Calculated properties

With r²SCAN, we obtain for ordered W0.8125Mo0.1875 in Amm2 an adsorption energy of F by r2SCAN of -1.329 eV. With r²SCAN, we obtain for the (11-21) surface plane of ZrNiGa in P-62m an adsorption energy of F by r2SCAN of -2.329 eV. Calculations on Hf2N in Pnnm with r²SCAN yield an adsorption energy of F by r2SCAN of -3.605 eV. Calculations on HfNiGe in Pnma with r²SCAN (remark: −2.01 eV on another face) yield an adsorption energy of F by r2SCAN of -2.65 eV.